Relaxed structures from a DFT study of the reaction Si2Cl6* → SiCl2SiCl3* + Cl* on Si-terminated NbSi2(10-12) precovered with 3.3 N(CH3)2 per nm²

They can include metastable forms and reference structures, such as a clean host or a free molecule. Learned potentials proposed many of the starting structures, and made any amorphous part.

A slab (C10H30N5Nb27Si60), relaxed in rev-vdW-DF2 with the first 45 atoms held:
132
Lattice="14.3393 0 0 -4.658 10.7008 0 0 0 27.5" pbc="T T F"
Si 10.837 1.617 6
Si 6.56 2.243 6.037
Si -0.275 5.184 6
Si 9.787 5.81 6.037
Si 2.952 8.751 6
Si -1.325 9.377 6.037
Si 13.782 0.504 6.487
Si 2.67 4.071 6.487
Si 5.897 7.638 6.487
Nb 8.364 0.541 6.881
Si 4.105 1.081 6.863
Nb 11.592 4.108 6.881
Si 7.332 4.648 6.863
Nb 0.479 7.674 6.881
Si 10.559 8.215 6.863
Nb 0.284 2.986 7.313
Nb 3.511 6.553 7.313
Nb 6.738 10.12 7.313
Nb 1.702 0.082 7.744
Nb 4.929 3.648 7.744
Nb 8.156 7.215 7.744
Si 9.119 3.031 7.763
Si -1.993 6.598 7.763
Si 1.234 10.165 7.763
Si 12.238 1.901 8.138
Si 1.126 5.468 8.138
Si 4.353 9.035 8.138
Si 6.803 2.023 8.588
Si 2.526 2.649 8.626
Si 10.03 5.59 8.588
Si 5.753 6.216 8.626
Si -1.082 9.157 8.588
Si 8.981 9.783 8.626
Si 9.748 0.911 9.076
Si -1.364 4.478 9.076
Si 1.863 8.045 9.076
Nb 4.331 0.947 9.47
Si 0.071 1.487 9.451
Nb 7.558 4.514 9.47
Si 3.298 5.054 9.451
Nb 10.785 8.081 9.47
Si 6.525 8.621 9.451
Nb 10.589 3.393 9.901
Nb -0.523 6.96 9.901
Nb 2.704 10.526 9.901
Nb 12.013 0.499 10.317
Si 5.085 3.428 10.338
Nb 0.892 4.065 10.294
Si 8.325 6.999 10.316
Nb 4.132 7.631 10.3
Si -2.803 10.554 10.312
Si 8.2 2.305 10.723
Si 11.451 5.866 10.71
Si 0.33 9.434 10.697
Si 2.726 2.442 11.216
Si 12.858 3.122 11.152
Si 1.728 6.649 11.178
Si 9.202 9.554 11.222
Si 4.941 10.189 11.188
Si 5.91 5.979 11.293
Si 5.74 1.338 11.73
Si 8.913 4.891 11.746
Si -2.181 8.475 11.704
Nb 0.322 1.373 12.03
Nb 3.499 4.96 12.032
Nb 6.75 8.519 12.027
Si 10.52 1.822 12.154
Si -0.658 5.438 12.213
Si 2.523 9.015 12.179
Nb 3.328 0.231 12.405
Nb 9.811 7.336 12.403
Nb 6.593 3.762 12.454
Nb 0.08 7.982 12.802
Si 12.31 0.145 12.931
Nb 8.012 0.789 12.916
Si 1.158 3.83 12.884
Nb 11.181 4.434 12.881
Si 4.33 7.492 12.905
Si 4.119 2.662 13.184
Si 7.429 6.31 13.169
Si -3.702 9.768 13.213
Si 12.776 2.423 13.455
Si 8.967 3.115 13.459
Si 0.908 10.34 13.534
Si -2.201 6.87 13.574
Si 1.752 6.184 13.79
Si 5.227 9.879 13.866
N 6.903 5.229 14.556
H 4.793 5.499 14.586
N 6.664 0.244 14.861
N 12.225 3.431 14.852
H 5.992 2.25 15.041
H -0.469 4.774 14.983
H 8.956 5.096 15.148
H 7.094 8.058 15.102
H 10.708 2.002 15.246
H 2.644 8.941 15.225
C 5.631 5.392 15.281
H 2.972 4.024 15.354
N 1.851 5.804 15.503
N 5.754 9.623 15.532
C -1.183 4.26 15.635
C 7.95 5.075 15.591
C 6.256 1.399 15.682
C 11.341 2.715 15.788
C 2.275 9.814 15.78
H 5.458 4.493 15.897
H 5.655 6.273 15.95
C 6.867 8.772 15.904
H 0.588 7.417 15.979
H 7.817 4.119 16.127
C 2.487 4.653 16.114
H 7.79 9.364 16.082
H -1.76 5.014 16.197
H 9.355 0.579 16.293
H 5.387 1.145 16.318
H 7.099 1.697 16.33
H 10.694 3.434 16.319
H 7.88 5.902 16.322
H 1.346 9.537 16.309
H -0.623 3.634 16.354
H 11.947 2.168 16.534
C 1.182 6.641 16.485
H 3.018 10.108 16.529
H 1.745 4.029 16.648
C 5.39 10.497 16.631
H 6.64 8.213 16.833
H 3.25 4.965 16.855
H 10.945 0.286 17.052
H 0.496 6.04 17.112
H 1.909 7.129 17.166
H 4.918 9.93 17.458
